Calculated properties

When the reaction SiCl4(g) → SiCl3* + Cl* (dissociative adsorption; SiCl3 goes to the C atom and Cl to the Si atom) at an atom of a step's edge and the lower terrace's nearest (bare C and bare Si) on H-precovered 4H-SiC(0001) surface with bilayer steps, bare only where the reaction needs open sites (lateral cell area of 2.62 nm²) is calculated with r2SCAN+rVV10 (remark: this method missed its lab check on barriers), the activation energy from the adsorbed state is 0.18 eV, the ETS relative to separated reactants is -0.18 eV, the activation energy for the back reaction is 2.08 eV and the energetic span δE, max(Ej − Ei) with state j after state i is 0.18 eV. We ran transition-state theory on rev-vdW-DF2//r2SCAN+rVV10 on hexamethyldisilazane adsorbed on clean Ru(0001) surface (A = 1.01 nm², P = 10 Pa) (remark: this method missed its lab check on desorption) and found that its log10 of the equilibrium fractional coverage of the molecular (non-dissociated) precursor state at 250 °C, ignoring its reactions is -6.2. We ran B2GP-PLYP-D3(BJ)//ωB97X-D3(BJ) on the gas-phase dissociative electron attachment e⁻ + AlMe2(SiH3) → AlMe(SiH3)⁻ + CH3 (remark: not checked against measurements) and found that its thermochemical threshold at 0 K is 2.11 eV. When cyclo[C(CHCH3)CHCHCHCH]* + * → cyclo[C(CHCH2)CHCHCHCH]* + H* over Rh(211) is calculated with RPBE//rev-vdW-DF2 (remark: not checked against measurements), the reaction energy with each species adsorbed separately is -0.34 eV. When an O atom (bonded to 1 In, 2 Ga and 1 Zn; 3.05 Å from the defect) at interstitial H (charge -1; as H on metal; nearest metals Zn at 1.6 Å, Zn at 2.0 Å, Zn at 2.6 Å, Ga at 3.1 Å and Ga at 3.2 Å) in low-density a-InGaZnO4 model with ρ = 5.53 g·cm⁻³ is calculated with r2SCAN (remark: such values missed their lab check; a learned potential made the glass; usually not the lowest form at this charge; the sign means little, as η is near 1), the C_Q (e²qQ/h) of ¹⁷O is -3.37 MHz and the electric-field-gradient (EFG) asymmetry η is 1. We ran r2SCAN with spin–orbit coupling on Sn3Hf5 in P63/mcm (r2SCAN-relaxed structure) and found that its average Fermi velocity is 3.63 ×10⁵ m/s. When the gas-phase reaction AlH2(OH) → AlH2 + OH is calculated with a collision-limit estimate on CCSD(T)//PBE0-D3(BJ) (remark: not checked against measurements), the upper bound on log10(k∞/s⁻¹) at 200 °C is -42.4, the upper bound on log10(k∞/s⁻¹) at 300 °C is -31.9 and the upper bound on log10(k∞/s⁻¹) at 400 °C is -24.6. When a full inhibitor layer of 3-hexyne (bound by hexyne + H* → C6H11*) on a-TiO2 slab with 4.1 surface OH per nm² (1.46 nm² slab cell, inhibitor loading 2.7 molecules/nm²) is calculated with optB88-vdW//r2SCAN+rVV10 (remark: r2SCAN+rVV10 missed its lab check on layers' densities and losses; one patch of a glass that a learned potential made; sensitive to the site), the average reaction energy per molecule is -1.86 eV and the reaction energy of putting back the most weakly held molecule is -1.74 eV. When gaseous InBr3(NHMe2) (name: tribromo(dimethylamine)indium) is calculated with B2GP-PLYP-D3(BJ)//ωB97X-D3(BJ) (remark: not checked against measurements), the IP_vert is 10.08 eV, the IE_ad (cation made up of loosely associated fragments) is 9.12 eV, the EA_vert is 0.26 eV, the electron affinity E(optimized neutral) − E(optimized anion) is 1.48 eV and the vertical electron detachment energy of the anion is 2.56 eV. When a magnesium-on-aluminum substitution adjacent to hydrogen in an interstitial position in aluminum nitride (energetically preferred configuration in each charge state) is calculated with HSEsol (remark: the pair may not be bound; not checked against measurements), the V_rel (q = -2, EF = VBM) is 9.0 Å3, the charge-state -2 relaxation volume, Fermi level pinned to the conduction band edge is -4.6 Å3, the formation energy shift per percent of tensile biaxial (001) strain, q = -2, at EF = EV is -371 meV/%, the rate of change of the formation energy with uniaxial-stress tensile strain along [100], q = -2, Fermi energy at the valence band edge, lowest value over orientations is -135 meV/% and the max. dE_f/dε over orientations (uniaxial stress ∥ [100], tensile ε > 0, q = -2, EF = E_VBM) is -128 meV/%. When a Zn atom (bonded to 3 O; to 4 O without the defect; 2.51 Å from the defect) at an O vacancy holding two H (charge +2; as one H on metal and a hydroxyl; the missing O was bonded to 1 In and 3 Zn; nearest metals Zn at 1.9 Å, Zn at 1.9 Å, In at 2.4 Å, Zn at 2.5 Å and Zn at 3.0 Å) in a-InZnO (In:Zn = 1:3) is calculated with r2SCAN (remark: not checked against measurements; a learned potential made the glass; without the cell's charged background, about 0.2 eV higher per unit of positive charge; with the core hole its sign may differ), the initial-state Zn 1s core-level binding energy shift relative to the Zn average in the defect-free film is 0.62 eV and the defect-induced initial-state shift in the Zn 1s binding energy of the same atom is 0.77 eV. We ran HSE06 on r2SCAN geometries on an O atom (bonded to 3 In; to 4 In without the defect; 3.31 Å from the defect) at an O vacancy holding one H (charge +1; as H on metal; the missing O was bonded to 4 In; nearest metals In at 2.0 Å, In at 2.5 Å, In at 2.6 Å, In at 3.0 Å and In at 3.7 Å) in In2O3 with an amorphous structure (remark: such values missed their lab check; a learned potential made the glass) and found that its C_Q (e²qQ/h) of ¹⁷O is 3.88 MHz. We ran optB88-vdW//rev-vdW-DF2 on the dissociation of adsorbed SiFN(CH3)2 into adsorbed SiN(CH3)2 and F on the Co/Si-terminated CoSi(100) surface (remark: the same calculation in rev-vdW-DF2 missed its lab check) and found that its intrinsic activation energy of the surface step, from the adsorbed reactant is 0.71 eV. We ran r2SCAN+rVV10 on the reaction HfCp2Cl2 → C10H9Cl2Hf* + H* (by C-H scission, with the H going to the surface's N; HfCp2Cl2 = dichlorobis(cyclopentadienyl)hafnium) on TiN(100) (clean surface) (slab cell with a surface area of 1.16 nm²) (remark: not checked against measurements) and found that its energy of the adsorbed products relative to the separated reactants is -0.80 eV. We ran PBEsol on charge-compensated Gd-doped tetragonal ZrO2 (P42/nmc) with Gd on 6.25% of cation sites and vacancies on 1.56% of O sites (fully relaxed, single Zr30Gd2O63 SQS) (remark: not checked against measurements) and found that its ε∞ (mean) is 5.52. When the third intermediate in the aqueous cleavage of the Si-Si bond of SiH2(OH)-Si(SiH3)2GeH3 (a cluster model of SiGe) by HF2⁻ (3 further explicit waters, etchant at 1 mol/L, associative path; at this point: with the bond broken and a new group on the center) is calculated with ωB97M-V/SMD//B3LYP-D4, the intrinsic atomic orbital partial charge on the central silicon atom is 1.44 e, the partial charge on the leaving silicon from intrinsic atomic orbital analysis is -0.50 e and the Wiberg index of the Si–F bond just formed is 0.60.